Calculated properties

α-cristobalite SiO2(101) with 4.9 NH2 per nm², surface N atom (bonded to H and Si, and to Sn of the adsorbate; donating an H bond to N; level with the adsorbate-free surface's top heavy atom) beside the adsorbed product of the step N-H* + Sn(NMe2)4 → N-Sn(NMe2)3* + HNMe2, coverage 0.61 per nm² by r2SCAN on r2SCAN+rVV10 geometries (remark: one of several forms of this termination; the surface is metastable, as it has a lower form; the product may have lower forms) => Bader charge of N (ground state) -1.76 e, Bader charge of N (with the core hole, counting its charge) -1.46 e
clean Cu(111), N atom (in C6H14N; bonded to 2 C, and to 2 Cu of the surface) of the adsorbed product of the step SiH3(NiPr2) → SiH3* + NiPr2*, surface concentration Γ = 1.14 nm⁻² by r2SCAN on r2SCAN+rVV10 geometries (remark: the product may have lower forms) => Bader charge of N (ground state) -1.08 e, Bader charge of N (with the core hole, counting its charge) -1.13 e, adsorbate's gain of Bader electrons with the core hole (which overstates the charge transfer) 0.67
bare GaN(10-10), surface N atom (bonded to 3 Ga, and to C of the adsorbate; 0.1 Å below the adsorbate-free surface's top heavy atom) beside intact adsorbed W(CO)6, coverage 1.01 per nm² by r2SCAN on r2SCAN+rVV10 geometries (remark: at best metastable, as a reacted form is lower) => Bader charge of N (ground state) -1.51 e, Bader charge of N (with the core hole, counting its charge) -1.32 e
clean (100) surface of TiN, surface N atom (bonded to 5 Ti, and to C of the adsorbate; level with the adsorbate-free surface's top heavy atom) beside intact adsorbed CH2, surface concentration Γ = 0.86 nm⁻² by r2SCAN on r2SCAN+rVV10 geometries => Bader charge of N (ground state) -1.61 e, Bader charge of N (with the core hole, counting its charge) -1.39 e
β-Si₃N₄(0001) termination carrying 6.0 NH₂ + 6.0 NH per nm², N atom (in H5N2Si; bonded to H, N and Si; accepting an H bond from N) of the adsorbed product of the step N-SiH2Cl* + N2H4 → N-SiH2(NHNH2)* + HCl (earlier: SiH2Cl2 binds at N-H and loses Cl as HCl), surface concentration Γ = 0.67 nm⁻² by r2SCAN on r2SCAN+rVV10 geometries (remark: the product may have lower forms) => Bader charge of N (ground state) -1.20 e, Bader charge of N (with the core hole, counting its charge) -1.06 e, adsorbate's gain of Bader electrons with the core hole (which overstates the charge transfer) 0.14
clean Al(111), N atom (bonded to 2 C and Zr; one of 2 alike) of intact adsorbed Zr(NMe2)4, surface concentration Γ = 0.91 nm⁻² by r2SCAN on r2SCAN+rVV10 geometries => Bader charge of N (ground state) -1.27 e
hydroxylated anatase TiO₂(001) at a terminal OH coverage of 4.7 nm⁻², N atom (in C8H26N4Zr; bonded to 2 C and Zr; one of 2 alike) of reacted Zr(NMe2)4 (turned into C8H26N4Zr (with H2 from the slab, on O)), surface concentration Γ = 0.78 nm⁻² by r2SCAN on r2SCAN+rVV10 geometries (remark: the real surface's full reconstruction is left out; other products may be lower) => Bader charge of N (ground state) -1.27 e, Bader charge of N (with the core hole, counting its charge) -1.19 e, adsorbate's gain of Bader electrons with the core hole (which overstates the charge transfer) 0.16, range of the initial-state N 1s shifts over the like atoms (highest less lowest) 0.14 eV
h-BN (P63/mmc), B on N's site next to a vacancy of N, at the measured lattice, charge +1, atom: N with 3 B at 1.37 to 1.49 Å, 2.5 Å from the defect by r²SCAN (remark: leaves out electrons in basins with no nucleus) => Bader charge of N (ground state) -2.22 e, change in the Bader charge of N (from the perfect crystal) 0.00 e
wurtzite AlN, complex formed by a silicon atom occupying an aluminum lattice site and a germanium atom occupying an aluminum lattice site, charge -2, atom: N with 1 Si at 1.65 Å and 2 Al at 1.82 to 1.83 Å, 1.7 Å from the defect by r²SCAN => Bader charge of N (ground state) -2.34 e, change in the Bader charge of N (from the perfect crystal) 0.07 e
Mo₃Si (Pm3̄n), bound N–vacancy pair, with the vacancy on the Si site,, N coordinated to 4 Mo, one Mo atom shifted from its own site onto the Si sublattice by r²SCAN => Bader charge of N -1.28 e, Bader volume of N 9.8 Å³
clean (1̄11) face of HfO₂ in the monoclinic phase, N atom (in C6H4N3; bonded to 2 N, and to Hf of the surface) of reacted benzotriazole (split into C6H4N3 (on Hf) and H (on O)), surface concentration Γ = 0.76 nm⁻² by r2SCAN on r2SCAN+rVV10 geometries (remark: other products may be lower) => Bader charge of N (ground state) -0.26 e, Bader charge of N (with the core hole, counting its charge) -0.50 e, adsorbate's gain of Bader electrons with the core hole (which overstates the charge transfer) 0.20